Simulation summary

Crystal; Symmetry; Functional; Density [g/cm³]; Mean distance to the nearest neighbour [Å]; Lattice constant a [Å]; Mean distance from the Cr site to its 6 nearest neighbours [Å]
CsKCrF6; F-43m; LDA; 3.901; 2.067; 8.318; 1.814